Compound & Symmetry & Functional & Volume [Å³/atom] \\
\hline
Ca₄HfO₈Pt & No. 10 & PET-OMAD-S (machine-learned potential) & 13 \\
ordered In₀.₈Ga₀.₂P & No. 82 & DFT-r2SCAN & 25 \\